When V_O near the a-Y2O3/a-SiO2 interface (at a depth of 4.3 Å in amorphous Y2O3 from interface 1, 3-fold coordinated by Y) is calculated with TASK (remark: one site in one model; a lower structure may be missing; the same calculation in HSE06 missed its lab check), the +2/+1 trap level above the valence band edge of amorphous Y2O3 is 3.28 eV.